Simulation summary

* Au3Cd intermetallic [Pm-3m]: r2SCAN+rVV10+SOC DOS within ~0.2 eV of EF 0.307 states/eV per atom
* CoCuAl2 intermetallic [Pmc21]: r2SCAN+rVV10 DOS within ~0.2 eV of EF 0.392 states/eV per atom
* Pt3Se4Te2 [P-3m1]: vdW-DF2 DOS within ~0.2 eV of EF 0.301 states/eV per atom
* Ti4AlC2As [P-6m2]: rVV10 DOS within ~0.2 eV of EF 0.577 states/eV per atom
* Ge4Si3C [Pm]: PBEsol DOS within ~0.2 eV of EF 0.156 states/eV per atom
* Ti3Mo2Cu intermetallic [P4/mmm]: r2SCAN DOS within ~0.2 eV of EF 1.071 states/eV per atom
* scandium zirconium tin nitride (ScZrSnN) [P-3m1], in the ScTiSnN lattice: HSE12+SOC DOS within ~0.2 eV of EF 0.232 states/eV per atom
* PtCd3 intermetallic [P4/mmm], in the PtAu3 lattice: PBEsol DOS within ~0.2 eV of EF 0.312 states/eV per atom